Within G0W0@ωB97X-D3(BJ)//ωB97X-D3(BJ), gaseous GaCl2(OMe) (name: dichloro(methoxo)gallium) (remark: not checked against measurements) is found to have a binding energy of occupied level 14 counted down from the HOMO, degenerate levels counted once of 27.9 eV and a binding energy of occupied level 15 counted down from the HOMO, degenerate levels counted once of 31.2 eV.
gaseous GaCl(NMe3) (name: chloro(trimethylamine)gallium) was studied in G0W0@ωB97X-D3(BJ)//ωB97X-D3(BJ) (remark: not checked against measurements), where its binding energy of occupied level 14 counted down from the HOMO, degenerate levels counted once equals 23.5 eV, its binding energy of occupied level 15 counted down from the HOMO, degenerate levels counted once equals 25.4 eV, its binding energy of occupied level 16 counted down from the HOMO, degenerate levels counted once equals 25.7 eV and its binding energy of occupied level 17 counted down from the HOMO, degenerate levels counted once equals 29.3 eV.